| Crystal | Symmetry | System | Functional | Remark | Result |
|---|---|---|---|---|---|
| c-elemental silicon | - | hydrogen-palladium pair (Hᵢ–Pd_Si), M_tot = 1 μ_B at q = 0, M_tot = 0 μ_B at q = -1 | HSE06 | the spin is unsure | mass-weighted displacement ΔQ between charge states 0 and -1 2.90 amu^½ Å; max. atomic displacement, 0/-1 0.69 Å |
| interstitial H near the interface of SiO2 on Si(001) under 1.5% biaxial tension | - | within amorphous SiO₂, 5.5 Å off interface 1, attached to 1 O in charge state q = +1, to 1 Si in charge state q = -1 | HSE06 | one site in one model; a metastable level; this method missed its lab check; includes rebonding | mass-weighted displacement ΔQ between charge states 0 and -1 6.9 amu^½ Å |
| monoclinic hafnium(IV) oxide | - | nitrogen-on-oxygen substitution, 3-fold Hf-coordinated O site, mean distance 2.08 Å, total magnetic moment 1 μB for q = +6 and 0 μB for q = +5, metastable configuration for q = +5 | DD-r2SCAN | it has rearranged away from the named sites; an unsure charge correction | mass-weighted displacement ΔQ between charge states +6 and +5 3.64 amu^½ Å; max. atomic displacement, +6/+5 0.43 Å |
| wurtzite GaN | P63mc | B on Ga's site next to a vacancy of Ga, net spin 2 μB at charge +1 and 3 μB at charge 0 | DD-r2SCAN | the same atoms are lower as another defect; may be a broken-symmetry spin state; the spin is unsure | mass-weighted displacement ΔQ between charge states +1 and 0 1.83 amu^½ Å; max. atomic displacement, +1/0 0.18 Å |